First-principles data

amorphous mixed oxide of indium, gallium and zinc in the atomic proportions 10:1:1, In atom (bonded to 5 O at 2.11 to 2.26 Å), non-defective cell, melt-quench realization 5 by LAK on r2SCAN geometries (remark: such values missed their lab check, which had only other elements; a learned potential made the glass) => ¹¹⁵In nuclear quadrupole coupling constant (C_Q) 146 MHz
gas-phase dissociative ionization e⁻ + AsMe2(SMe) → AsMe2 + SMe⁺ (rearranged) + 2 e⁻ by CCSD(T)//ωB97X-D3(BJ) (remark: not checked against measurements) => thermodynamic energy threshold E_thr at 0 K 10.49 eV